DFT results

AlAs:C (F-43m, [C] = 1.4×10²¹ cm⁻³, 6.25% of the As sublattice), periodic array of neutral dopants, at the undoped r2SCAN lattice, no spin-orbit coupling by LAK on r²SCAN geometries (remark: the same calculation in HSE06 missed its lab check) => calculated change in E_g on adding as many holes to the undoped host in jellium 0.042 eV, conductivity effective mass of the undoped host with an equal hole concentration in jellium 0.598 m_e, unscreened ħω_p (undoped host, same hole concentration in jellium) 1.77 eV
γ-polytype InSe (R3m) where Cl occupies 6.25% of the Se sites, dopant density 1.1 × 10²¹ cm⁻³, bulk layered crystal, periodic array of neutral dopants, site beside 3 In (in its layer's upper half, along z), at the undoped r2SCAN+rVV10 lattice, no spin-orbit coupling by LAK on r²SCAN+rVV10 geometries (remark: the same calculation in HSE06 missed its lab check) => calculated bandgap shift of the undoped host with the same number of added electrons and a uniform compensating background -0.001 eV
Cd-doped GaAlAs2 (P-4m2, 1.4×10²¹ cm⁻³, 12.5% of Ga sites substituted), ordered alloy, periodic array of neutral dopants, at the undoped r2SCAN lattice, no spin-orbit coupling by TASK on r²SCAN geometries (remark: the same calculation in HSE06 missed its lab check) => calculated change in E_g on adding as many holes to the undoped host in jellium 0.029 eV, conductivity effective mass of the undoped host with an equal hole concentration in jellium 0.507 m_e, unscreened ħω_p (undoped host, same hole concentration in jellium) 1.93 eV
I-doped cubic ZnS (F-43m) with 1.56% of the S sites substituted (4.0×10²⁰ cm⁻³), periodic array of neutral dopants, at the undoped r2SCAN lattice, no spin-orbit coupling by TASK on r²SCAN geometries (remark: the same calculation in HSE06 missed its lab check) => calculated bandgap shift of the undoped host with the same number of added electrons and a uniform compensating background -0.028 eV, increase in the optical gap ΔE_g,opt (undoped host, equal electron density in jellium) 0.679 eV, optical effective mass for the same electron doping modelled by a uniform neutralising background instead of dopants 0.397 m_e, unscreened free-carrier plasma energy of the undoped crystal with as many electrons and a uniform neutralising background 1.18 eV
wurtzite CdS (P63mc) with Al on 1.39% of the Cd sites (2.8×10²⁰ cm⁻³), periodic array of neutral dopants, at the undoped r2SCAN+rVV10 lattice, no spin-orbit coupling by TASK on r²SCAN geometries (remark: the same calculation in HSE06 missed its lab check) => calculated bandgap shift of the undoped host with the same number of added electrons and a uniform compensating background -0.025 eV, increase in the optical gap ΔE_g,opt (undoped host, equal electron density in jellium) 0.642 eV, optical effective mass for the same electron doping modelled by a uniform neutralising background instead of dopants 0.330 m_e, unscreened free-carrier plasma energy of the undoped crystal with as many electrons and a uniform neutralising background 1.08 eV
AlAs (F-43m) with Se on 3.12% of the As sites (6.8×10²⁰ cm⁻³), periodic array of neutral dopants, at the undoped r2SCAN lattice, no spin-orbit coupling by HSE06 on r²SCAN geometries (remark: this method missed its lab check) => calculated bandgap shift of the undoped host with the same number of added electrons and a uniform compensating background -0.037 eV, optical effective mass for the same electron doping modelled by a uniform neutralising background instead of dopants 0.393 m_e, unscreened free-carrier plasma energy of the undoped crystal with as many electrons and a uniform neutralising background 1.55 eV
Zn2SnO4 (P4122) with Sb on 12.5% of the Zn sites (3.1×10²¹ cm⁻³), periodic array of neutral dopants, site beside 4 O, at the undoped r2SCAN lattice, site symmetry 2, no spin-orbit coupling by TASK on r²SCAN geometries (remark: the same calculation in HSE06 missed its lab check) => calculated bandgap shift of the undoped host with the same number of added electrons and a uniform compensating background -0.104 eV, increase in the optical gap ΔE_g,opt (undoped host, equal electron density in jellium) 1.738 eV, optical effective mass for the same electron doping modelled by a uniform neutralising background instead of dopants 0.605 m_e, unscreened free-carrier plasma energy of the undoped crystal with as many electrons and a uniform neutralising background 2.65 eV
Sb-site-doped InSb (F-43m) with 4.5×10²⁰ Se atoms per cm³ (3.12% of that sublattice), periodic array of neutral dopants, at the undoped r2SCAN+rVV10 lattice, no spin-orbit coupling by r²SCAN (remark: the same calculation in HSE06 missed its lab check) => calculated bandgap shift of the undoped host with the same number of added electrons and a uniform compensating background -0.002 eV
Ge (Fd-3m) with Zn on 1.56% of the Ge sites (6.8×10²⁰ cm⁻³), periodic array of neutral dopants, at the undoped r2SCAN lattice, no spin-orbit coupling, conduction band edge taken at L by TASK on r²SCAN geometries (remark: the same calculation in HSE06 missed its lab check; the band edge that is followed isn't the host's outermost in this method) => calculated change in E_g on adding as many holes to the undoped host in jellium 0.017 eV